First-principles data

Calculations on tin interstitial in amorphous In2O3 (charge +4, mean over cells' lowest sites) with r²SCAN (remark: this method missed its lab check; a learned potential made the glass) yield a NN distance around Sn of 2.01 Å.
With harmonic transition-state theory on optB88-vdW//rev-vdW-DF2, we obtain for the reaction MoF6* → MoF5* + F* on Si-terminated tetragonal MoSi2(112) precovered with 19.4 Mo per nm² (1.24 nm² cell) (remark: the same calculation in rev-vdW-DF2 missed its lab check on clean surfaces' barriers; may be too fast, as any rise to the separated fragments isn't counted; further bonds break past the saddle) a log10 of the reactive sticking coefficient at 300 °C of 0.0.
With r²SCAN, we obtain for an O atom (bonded to 3 Zn; to 1 In and 3 Zn without the defect; 2.67 Å from the defect) at interstitial H (charge -1; as a hydroxyl; nearest metals Zn at 2.5 Å, Zn at 2.5 Å, In at 2.7 Å, Zn at 2.7 Å and Zn at 2.8 Å) in amorphous In-Ga-Zn oxide (In:Ga:Zn = 1:1:4) (remark: not checked against measurements; a learned potential made the glass; metals trap two of the electrons, and in HSE06 such forms are almost never as stable as charge +1; includes a lasting rearrangement of the glass; without the cell's charged background, about 0.2 eV higher per unit of positive charge; with the core hole its sign may differ) an initial-state contribution to the O 1s binding energy shift from the average over O atoms in the defect-free film of -0.61 eV and a ΔE_B(O 1s, initial state) with respect to the same site in the defect-free cell of -0.70 eV.
Calculations on the SiF3N(CH3)2* → SiF2N(CH3)2* + F* step on ZrSi2(021) with Si termination and axes c < a < b with optB88-vdW//rev-vdW-DF2 (remark: the same calculation in rev-vdW-DF2 missed its lab check) yield an activation barrier relative to the adsorbed reactant of 0.42 eV and a TS energy vs. gas-phase reactant of -0.19 eV.
Calculations on the reaction BN(C(CH3)(NCH3))(CH3)* → Me-amd* + B* on Co(0001) (Me-amd: N,N'-dimethylacetamidinate) with harmonic transition-state theory on rev-vdW-DF2 (remark: this method missed its lab check on barriers) yield a log10 of the forward rate constant in s⁻¹ at 200 °C of -3.5, a log10 of the forward rate constant in s⁻¹ at 300 °C of -0.7, a log10 of the forward rate constant in s⁻¹ at 400 °C of 1.2 and a log10(k_rev/s⁻¹) at 300 °C, per site at unit coverages of 9.5.
With ωB97X-D3(BJ), we obtain for the gas-phase ligand-exchange reaction HfF4 + SiH(CH3)3 → HfHF3 + SiF(CH3)3 a r(Hf–H) for the bond formed in the first product of 1.85 Å, a Mayer bond order of the new Hf-H bond in the first product of 0.97, a partial atomic charge (Hirshfeld) on Hf in product 1 of 0.96 e, a d(Si–F) of the new bond in the second product of 1.62 Å, a Mayer bond index for the Si-F bond formed in the second product of 1.07 and a Hirshfeld (stockholder) charge on the second product's Si atom of 0.45 e.
Calculations on an In atom (bonded to 5 O and 1 H; to 6 O without the defect; 2.00 Å from the defect) at an O vacancy holding one H (charge -1; as H on metal; the missing O was bonded to 3 In; nearest metals In at 1.9 Å, In at 2.0 Å, In at 2.7 Å, Zn at 3.0 Å and Zn at 3.1 Å) in amorphous In-Zn-O with In:Zn = 2:1 with r²SCAN (remark: such values missed their lab check, which had only other elements; a learned potential made the glass; it may ionize in a larger cell; metals trap two of the electrons, and in HSE06 such forms are almost never as stable as charge +1) yield an indium-115 quadrupolar coupling C_Q of -227 MHz and a quadrupolar asymmetry parameter η_Q of 0.70.
Calculations on diffusion of the pair of substitutional Mg and a vacancy on Ti sites in bulk C54 TiSi2 with RPBE (remark: not checked against measurements) yield a migration energy (E_m) of 3.72 eV.
With HSE06-D3(BJ), we obtain for the band of the O-H stretch of weakly hydrogen-bonded OH bonded to Si (the lower in wavenumber of 2 such; 4 modes per cell) on hydroxylated (101) face of α-cristobalite SiO2 with 4.9 OH nm⁻² present as single silanols (1.6 nm² cell) (remark: such values missed their lab check in r2SCAN+rVV10) an intensity-weighted mean harmonic frequency of 3776 cm^-1.
Calculations on the recoil ejection of Al from the surface of Br/Al(110) at a coverage of 6.7 atoms/nm² (kick along the outward normal to the Al atom, which has 7 Al-Al and 2 Al-Br bonds to the surface and lies 2.24 Å below the highest atom, 0.90 nm² cell at 0 K, one trajectory after a recoil of 9.541 eV, the departing fragment being the kicked atoms with any ligands that hung on them, less any that have broken away) with r²SCAN molecular dynamics yield a maximum decelerating force on the outgoing fragment of 8.50 eV/Å and a rise of the leaving fragment at the point of greatest force pulling it back of 1.24 Å.
Calculations on substitutional lanthanum on the bismuth site (La_Bi) in rhombohedral Bi2Te3 (with the pure elements as reservoirs) with rev-vdW-DF2 with HSE06 band edges (remark: not checked against measurements) yield a ΔH_f (E_F = E_VBM + E_g/2) of -2.89 eV and an equilibrium charge state for a mid-gap Fermi level of 0.00 e.
With PBEsol on HSE06 geometries, we obtain for substitutional lithium on the aluminum site adjacent to substitutional gallium on the aluminum site (Li_Al–Ga_Al) in 2H-AlN (charge +1, spin 3/2, about Cs symmetry, nucleus: Al with 4 N at 1.87 to 1.89 Å, 3.81 Å from the atom with the most spin, mean of 2 alike) (remark: the isotropic part lacks core polarization) a ²⁷Al isotropic hyperfine coupling constant of -6.91 MHz and a ²⁷Al anisotropic hyperfine constant b (A∥ = a + 2b) of 0.42 MHz.